compound; space group; functional; result
NbRh2Zn; I4/mmm; PBEsol; "lowest Γ-point phonon frequency excluding acoustic modes (imaginary reported as negative) 153.3 1/cm; basal-plane resistivity due to electron-phonon scattering at 300 K 27.57 micro-ohm cm; phonon-limited electrical resistivity ρ_c at 300 K 6.363 micro-ohm cm; electron-phonon coupling parameter 0.256; 300 K electron mean free path 10.73 nm"
lutetium indium gallium oxide (LuIn2GaO6); P-6m2; r²SCAN; lowest Γ-point phonon frequency excluding acoustic modes (imaginary reported as negative) 59.86 1/cm